Computed values

Q: What does r2SCAN+rVV10 give for one adsorbed Cu atom at a step along the close-packed direction of Cu(100) with an alternating Cu–Ge edge (remark: the added element's arrangement is assumed)?
A: The distance to the closest Cu atom at the foot of the step is 2.39 Å, the AIM atomic charge at the step's foot is 0.03 e and the size of the Hirshfeld local spin moment at the step foot is 0.00 μ_B.